Computed values

* Cs₂MnI₅Br in I4mm, no. 107: PET-OMat-S (machine-learned potential) G_Hill 4.02 GPa, Young's modulus (Voigt–Reuss–Hill average) 10.16 GPa, stiffness matrix element C11 13.25 GPa, stiffness matrix element C12 3.19 GPa, stiffness matrix element C13 5.08 GPa, stiffness matrix element C33 10.88 GPa
* Sc₅Y₃N₈ in P4mm, no. 99: GGA-PBEsol formation energy per atom -1.9 eV per atom
* B1 beryllium oxide: GGA-PBEsol (remark: without LO-TO splitting) ω_max(Γ) 99 cm-1; vs observed: BeO (bromellite, P63mc): highest zone-centre phonon = 1097 cm⁻¹ (Raman)
* Sr₂SiO₄ (strontium orthosilicate) in I4/mmm, no. 139: GGA-PBEsol low-frequency dielectric constant 16